Computed values

formula, space group, case, method, result, lab value
(110)-oriented BiCuSF2 surface, #63, 14.7 Å film, hybrid DFT (HSE06), "theoretical direct gap E_g,dir 3.461 eV", -
BeCdSe2, Pmn21, "(100) surface, 11.7 Å film", hybrid DFT (HSE06), "theoretical direct gap E_g,dir 2.961 eV", -
(001)-oriented Sn2Sr5 surface, #15, 8.4 Å film, hybrid DFT (HSE06), "theoretical direct gap E_g,dir 0.315 eV", -
(010)-oriented Al3InP3As surface, #8, 7.9 Å film, DFT (r2SCAN), "theoretical direct gap E_g,dir 1.916 eV", -
KBr3, P-1, "(010) surface, 12.3 Å film", HSE12, "theoretical direct gap E_g,dir 2.022 eV", -
(110)-oriented SnCu2SSe2 surface, #36, 11.8 Å film, HISS, "theoretical direct gap E_g,dir 1.292 eV", -
HfO2, Pca21, "(110) surface, 7.2 Å film", hybrid DFT (HSE06), "theoretical direct gap E_g,dir 5.331 eV", bulk HfO2 (phase not stated): smallest direct gap 5.9 eV
Mg2HfO4, C2/m, "(100) surface, 5.3 Å film", DFT (r2SCAN), "theoretical direct gap E_g,dir 4.899 eV", -
Sn2InSbTe5, Cmc21, -, HSE12s, "theoretical direct gap E_g,dir 1.286 eV", -
Ga2TeS, #164, "two-dimensional (2D) nanosheet, 2 layers", HSE06+D3, "theoretical direct gap E_g,dir 1.562 eV; hole conductivity effective mass (directional harmonic mean) 0.182 m_0", -
Zr2Hf3SSe9, #8, "two-dimensional (2D) nanosheet, 2 layers", HSE12, "theoretical direct gap E_g,dir 1.471 eV", -
(100)-oriented KCsS surface, #129, 12.6 Å film, HSEsol, "theoretical direct gap E_g,dir 2.459 eV", -